{"compound": "Mn3Be2Si4", "space_group": "No. 15", "method": "r2SCAN", "Mn 3d PDOS per atom integrated over occupied states": 6.2, "barycentre of the filled part of the Mn 3d band referenced to the Fermi energy [eV]": -1.90, "Si 3p PDOS per atom integrated over occupied states": 2.7, "barycentre of the filled part of the Si 3p band referenced to the Fermi energy [eV]": -5.00}
{"compound": "NbVCu2Ge4", "space_group": "No. 99", "method": "r2SCAN", "Ge 4s PDOS per atom integrated over occupied states": 1.4, "barycentre of the filled part of the Ge 4s band referenced to the Fermi energy [eV]": -9.47, "Ge 4p PDOS per atom integrated over occupied states": 2.9, "barycentre of the filled part of the Ge 4p band referenced to the Fermi energy [eV]": -4.20}
{"compound": "Li7TaO6", "space_group": "No. 146", "method": "r2SCAN", "Ta 5d PDOS per atom integrated over occupied states": 2.4, "occupied Ta 5d band center relative to the valence band maximum [eV]": -3.23, "O 2p PDOS per atom integrated over occupied states": 5.2, "occupied O 2p band center relative to the valence band maximum [eV]": -1.65}
{"compound": "Zr5Ni2Sb", "space_group": "No. 140", "method": "r2SCAN", "Zr 4d PDOS per atom integrated over occupied states": 3.1, "barycentre of the filled part of the Zr 4d band referenced to the Fermi energy [eV]": -1.82, "Ni 3d PDOS per atom integrated over occupied states": 8.7, "barycentre of the filled part of the Ni 3d band referenced to the Fermi energy [eV]": -2.45, "Sb 5s PDOS per atom integrated over occupied states": 1.5, "barycentre of the filled part of the Sb 5s band referenced to the Fermi energy [eV]": -10.32}